Simulation summary

monoclinic hafnium(IV) oxide, O-site vacancy, on the O site with 3 Hf neighbours at a mean 2.08 Å, net spin 0 μB at charge +2 and 1 μB at charge +1; DD-r2SCAN; configuration coordinate displacement ΔQ for the +2/+1 transition: 3.66 amu^½ Å; maximum atomic displacement between charge states +2 and +1: 0.22 Å